Crystal	Space group	Theory	Result
Ru3Sb2Zr2	R3m, #160	r²SCAN	in-plane electron effective mass m*ab 3.4 m0; electron effective mass along the c axis 2.2 m0
AgIrF6	C2/m	r²SCAN	me*[010] 4.4 m0; effective mass of electrons at an angle of 22° to the normal of the ab plane 13 m0
SrTcO4I	C2/m	r2SCAN+rVV10	effective mass of electrons at an angle of 2° to the normal of the ab plane 2.5 m0; me*[010] 4.2 m0; effective mass mn* for electrons 2° away from the a axis 9.5 m0
O24Pd5Sr15	C2, #5	r²SCAN	a-axis electron effective mass 3.3 m0
Ca3P2S8	P-3m1, #164	r²SCAN	in-plane electron effective mass m*ab 0.40 m0; electron effective mass along the c axis 3.8 m0
AsCs2KO4	P2_1/m, #11	r²SCAN	effective mass mn* for electrons 25° away from the a axis 0.41 m0; me*[010] 0.45 m0; effective electron mass at 13° to the [101] direction 0.46 m0
S4SrTaTl	P2_1/m, #11	r2SCAN+rVV10	me*[010] 0.63 m0; effective electron mass at 18° to the [10−1] direction 1.0 m0; effective electron mass at 5° to the [101] direction 4.9 m0
ordered W0.75Mo0.25Se1.5S0.5	P3m1, #156	r2SCAN+rVV10	in-plane electron effective mass m*ab 0.29 m0